First-principles data

| formula | space group | functional | result | measured |
|---|---|---|---|---|
| LiH2PO4 | Pna21 | r²SCAN+rVV10 | density 2.17 g/cm³; energy above competing phases -14 meV/atom; cohesive energy 4.64 eV/atom | density 2.03 g/cm³ |
| tetragonal Ca2MnO4 | I4/mmm, no. 139 | r2SCAN meta-GGA | density 4.12 g/cm³; energy above competing phases 6 meV/atom; cohesive energy 5.48 eV/atom | density 4.067 g/cm³ (K2NiF4 type, powder, 298 K, from measured lattice constants, X-ray density) |
| tetragonal HfZrTi2P2 | I4mm, no. 107 | r2SCAN meta-GGA | density 7.28 g/cm³; energy above competing phases 9 meV/atom; cohesive energy 5.94 eV/atom; states at Fermi level 0.42 per eV per atom | - |
| monoclinic TiMo(PO4)3 | Cc, no. 9 | r2SCAN meta-GGA | density 3.06 g/cm³; energy above competing phases 22 meV/atom; cohesive energy 5.69 eV/atom | - |
| orthorhombic Pr3GaTe2 | Fddd, no. 70 | r²SCAN+rVV10 | density 6.55 g/cm³; energy above competing phases 16 meV/atom; states at Fermi level 0.26 per eV per atom | - |
| tetragonal CuZn2AlS4 | I-4, no. 82 | r2SCAN meta-GGA | density 3.83 g/cm³; energy above competing phases 3 meV/atom; cohesive energy 3.75 eV/atom | - |
| rhombohedral BaPb3Te4 | R-3m, no. 166 | r²SCAN+rVV10 | density 7.25 g/cm³; energy above competing phases 23 meV/atom; cohesive energy 3.57 eV/atom | - |
| ZnSnSbP | I212121 | r²SCAN+rVV10 | density 5.28 g/cm³; energy above competing phases 56 meV/atom; cohesive energy 2.97 eV/atom | - |